Simulation summary

At the r2SCAN+rVV10 on r2SCAN geometries level, lithium interstitial in amorphous TeO2 (in charge state +1, E_F = (E_VBM + E_CBM)/2, averaged over the most favourable site per cell) (remark: not checked against measurements; a learned potential made the glass) shows an E_sol vs. bulk Li of -2.93 eV and an insertion energy relative to an isolated Li atom of -4.55 eV.

At the rev-vdW-DF2 on r2SCAN+rVV10 geometries level, one N2 molecule in amorphous-phase Y2O3 (most favorable site in one cell, center to nearest glass atom 1.99 Å before insertion, shortest contact after insertion 2.56 Å for N–Y) (remark: not checked against measurements; a learned potential made the glass; bonds of the glass change) shows a solution energy (relative to the free gas, negative if bound) of 0.19 eV.

At the DD-PBE0 on r2SCAN geometries level, an extra rubidium atom in porous organosilicate glass (SiCOH) with a 2:3 methyl-to-Si ratio (in charge state +1, E_F = (E_VBM + E_CBM)/2, averaged over the most favourable site per cell) (remark: not checked against measurements; the glass is a bond-switching model) shows an insertion energy relative to an isolated Rb atom of -3.29 eV.

At the DFT-r2SCAN level, a copper dopant on a ruthenium site (Cu(Ru)) in tetragonal Ru2Al3 intermetallic in I4/mmm (remark: not checked against measurements) shows a heat of solution of copper (references: bulk Cu and bulk Ru) of 1.21 eV.

At the r2SCAN+rVV10 on rescaled r2SCAN geometries level, a phosphorus interstitial defect (P(i)) in cubic hafnium nitride HfN in Fm-3m (minimum-energy P_N kick-out configuration, P adjacent to 1 N, N host atoms displaced from lattice sites, P from P2 gas) (remark: not checked against measurements; the small cell strains the interstitial, raising its energy) shows an energy of solution ΔE_sol (ZPE not included) of 5.16 eV and an energy of dissolution (r2SCAN ZPVE included) of 5.23 eV.

According to RPBE on rescaled r2SCAN geometries, one I atom captured by the Ta monovacancy in hexagonal tantalum nitride TaN in P-62m (energetically preferred Ta site, I adjacent to 3 N and 1 Ta, includes forming the vacancy, iodine uptake from HI giving off H2, removed atom going to pure tantalum) (remark: not checked against measurements) has an energy of solution ΔE_sol (ZPE not included) of 7.94 eV and an energy of dissolution (r2SCAN ZPVE included) of 7.96 eV.

According to DD-PBE0 on r2SCAN geometries, iridium interstitial in amorphous ZrO2 (in charge state -1, E_F = (E_VBM + E_CBM)/2, averaged over the most favourable site per cell) (remark: not checked against measurements; a learned potential made the glass) has an insertion energy relative to an isolated Ir atom of -2.49 eV.

At the DFT-r2SCAN level, a bromine interstitial defect (Br(i)) in orthorhombic rhodium silicide RhSi in Pnma (lowest-energy site, Br kicks out Si and occupies its site, Br coordinated by 6 Rh and 4 Si, host Si displaced off-lattice, Br referenced to gas-phase Br2) (remark: not checked against measurements; the lowest interstitial has a host atom off its site, which may take a high barrier to reach; the small cell strains the interstitial, raising its energy) shows an energy of solution ΔE_sol (ZPE not included) of 5.57 eV and a ZPE-corrected solution energy of 5.59 eV.